Computed values

DFT (r2SCAN) gives Hf_Ru at the (0001) I1 stacking fault in Ru (space group P63/mmc, no. 194) (remark: this method missed its lab check) a change in fault energy per 1% of sites, estimated for a dilute random solid solution of -16.4 mJ/m².